Simulation summary

| crystal | system | theory | remark | mean initial-state O 1s binding-energy shift (relative to the same atoms without the defect) [eV] |
|---|---|---|---|---|
| amorphous InGaZnO4 of low density (5.24 g/cm³) | 11 non-hydroxyl O atoms (those within 4 Å of the defect) at interstitial H (charge +1; as a hydroxyl; nearest metals Zn at 2.5 Å, In at 2.7 Å, Ga at 3.2 Å, Ga at 3.4 Å and Zn at 3.5 Å) | r²SCAN | not checked against measurements; a learned potential made the glass; without the cell's charged background, about 0.2 eV higher per unit of positive charge | 0.14 |